Compound	Symmetry	Theory	Result	lab value
Ga16Sn7OsO32	Cm	r2SCANh	mass density 5.37 g cm⁻³; formation energy ΔEcp relative to the most competing phases 180 meV per atom	-
NiPtO2	R-3m	r2SCAN+U	mass density 10.96 g cm⁻³; formation energy ΔEcp relative to the most competing phases 2 meV per atom; electronic density of states at the Fermi level N(EF) 0.35 per eV per atom	-
SrLaAlO4 (LSAO)	I4mm	r2SCAN	mass density 5.94 g cm⁻³; formation energy ΔEcp relative to the most competing phases 5 meV per atom; cohesion energy 6.40 eV/atom	SrLaAlO4 (tetragonal, I4/mmm): density 5.93 g/cm³
Tm2(CN2)3 (thulium carbodiimide)	C2/m	r2SCAN+rVV10	mass density 5.76 g cm⁻³; formation energy ΔEcp relative to the most competing phases -184 meV per atom	-
Fe2Ga	Pnma	r2SCAN	mass density 8.08 g cm⁻³; formation energy ΔEcp relative to the most competing phases 26 meV per atom; cohesion energy 4.15 eV/atom; electronic density of states at the Fermi level N(EF) 0.41 per eV per atom	-
Eu7Er8NbTe16	R-3m	r2SCAN+rVV10	mass density 7.87 g cm⁻³; formation energy ΔEcp relative to the most competing phases 100 meV per atom; electronic density of states at the Fermi level N(EF) 0.43 per eV per atom	-
Fe2CoAl4	C2/m	r2SCAN	mass density 4.85 g cm⁻³; formation energy ΔEcp relative to the most competing phases 151 meV per atom; cohesion energy 4.24 eV/atom; electronic density of states at the Fermi level N(EF) 0.33 per eV per atom	-
Ba6GeO2	C2/m	r2SCAN+rVV10	mass density 4.52 g cm⁻³; formation energy ΔEcp relative to the most competing phases 73 meV per atom; cohesion energy 3.99 eV/atom; electronic density of states at the Fermi level N(EF) 0.23 per eV per atom	-
ordered Bi2Se0.5S2.5	C2/m	r2SCAN+rVV10	mass density 6.33 g cm⁻³; formation energy ΔEcp relative to the most competing phases 102 meV per atom; cohesion energy 3.15 eV/atom	-
TiNbSbO6	P1	r2SCAN	mass density 4.96 g cm⁻³; formation energy ΔEcp relative to the most competing phases 40 meV per atom; cohesion energy 6.02 eV/atom	-
ordered NbW0.5Mo0.5	Fm-3m	r2SCAN	mass density 11.54 g cm⁻³; formation energy ΔEcp relative to the most competing phases 16 meV per atom; cohesion energy 6.70 eV/atom; electronic density of states at the Fermi level N(EF) 0.53 per eV per atom	-
LaGaAl	I41md	r2SCAN	mass density 5.31 g cm⁻³; formation energy ΔEcp relative to the most competing phases 16 meV per atom; cohesion energy 4.13 eV/atom; electronic density of states at the Fermi level N(EF) 0.61 per eV per atom	-
CaMgGeO4 olivine	-	r2SCAN	mass density 3.73 g cm⁻³; formation energy ΔEcp relative to the most competing phases 2 meV per atom; cohesion energy 5.39 eV/atom	-
LiMgIrAl	F-43m	r2SCAN	mass density 7.20 g cm⁻³; formation energy ΔEcp relative to the most competing phases 22 meV per atom; cohesion energy 4.09 eV/atom; electronic density of states at the Fermi level N(EF) 0.31 per eV per atom	-
AgCd15Be8O24	P1	r2SCAN	mass density 6.47 g cm⁻³; formation energy ΔEcp relative to the most competing phases 95 meV per atom; cohesion energy 4.14 eV/atom	-
CaB2C6	Cmmm	r2SCAN	mass density 2.15 g cm⁻³; formation energy ΔEcp relative to the most competing phases 26 meV per atom; cohesion energy 6.91 eV/atom; electronic density of states at the Fermi level N(EF) 0.00 per eV per atom	-
Sm3SbO3	C2/m	r2SCAN+rVV10	mass density 7.42 g cm⁻³; formation energy ΔEcp relative to the most competing phases 16 meV per atom	-
NiFeV4O12	P-1	r2SCAN	mass density 4.22 g cm⁻³; formation energy ΔEcp relative to the most competing phases 31 meV per atom; cohesion energy 5.71 eV/atom	-
LiBiBr4	C2/m	r2SCAN+rVV10	mass density 4.96 g cm⁻³; formation energy ΔEcp relative to the most competing phases 17 meV per atom; cohesion energy 2.79 eV/atom	-
ScMg3Zn4	P4/mmm	r2SCAN	mass density 4.50 g cm⁻³; formation energy ΔEcp relative to the most competing phases 39 meV per atom; cohesion energy 2.07 eV/atom; electronic density of states at the Fermi level N(EF) 0.35 per eV per atom	-
HfRuB2	Pnma	r2SCAN	mass density 11.13 g cm⁻³; cohesion energy 7.04 eV/atom; electronic density of states at the Fermi level N(EF) 0.178 per eV per atom	-
Ca4Fe3CrO10	P21/c	r2SCAN+U	mass density 4.05 g cm⁻³; formation energy ΔEcp relative to the most competing phases 9 meV per atom	-
SrCuSb	P63/mmc	r2SCAN	mass density 5.79 g cm⁻³; formation energy ΔEcp relative to the most competing phases -55 meV per atom; cohesion energy 3.58 eV/atom	-
Hf2Si (dihafnium silicide)	P63/mmc	r2SCAN	mass density 11.71 g cm⁻³; formation energy ΔEcp relative to the most competing phases 299 meV per atom; cohesion energy 6.29 eV/atom; electronic density of states at the Fermi level N(EF) 0.26 per eV per atom	Hf2Si (I4/mcm): density 11.685 g/cm³ (X-ray)
Ta2Se	P4/nmm	r2SCAN	mass density 12.50 g cm⁻³; formation energy ΔEcp relative to the most competing phases 6 meV per atom; cohesion energy 6.67 eV/atom; electronic density of states at the Fermi level N(EF) 0.68 per eV per atom	-
Ba7In3O2	Cmmm	r2SCAN	mass density 5.52 g cm⁻³; formation energy ΔEcp relative to the most competing phases 8 meV per atom; cohesion energy 3.52 eV/atom; electronic density of states at the Fermi level N(EF) 0.54 per eV per atom	-
YCCl	C2/m	r2SCAN+rVV10	mass density 3.82 g cm⁻³; formation energy ΔEcp relative to the most competing phases 17 meV per atom; cohesion energy 6.00 eV/atom; electronic density of states at the Fermi level N(EF) 0.24 per eV per atom	-
ordered HgTe0.75Se0.25	P-43m	r2SCAN+rVV10	mass density 7.89 g cm⁻³; formation energy ΔEcp relative to the most competing phases 15 meV per atom; cohesion energy 1.82 eV/atom; electronic density of states at the Fermi level N(EF) 0.01 per eV per atom	-
Mg5MnRh6	Cmmm	r2SCAN	mass density 7.56 g cm⁻³; formation energy ΔEcp relative to the most competing phases -3 meV per atom; cohesion energy 4.18 eV/atom; electronic density of states at the Fermi level N(EF) 0.46 per eV per atom	-
PtZnSb	F-43m	r2SCAN	mass density 10.69 g cm⁻³; formation energy ΔEcp relative to the most competing phases 55 meV per atom; cohesion energy 3.70 eV/atom; electronic density of states at the Fermi level N(EF) 0.33 per eV per atom	-
RhSn6Ir3S6	R-3	r2SCAN	mass density 7.85 g cm⁻³; formation energy ΔEcp relative to the most competing phases -1 meV per atom; cohesion energy 4.58 eV/atom	-
InTi5N4	P63/mmc	r2SCAN	mass density 6.00 g cm⁻³; formation energy ΔEcp relative to the most competing phases 14 meV per atom; cohesion energy 6.14 eV/atom; electronic density of states at the Fermi level N(EF) 0.49 per eV per atom	-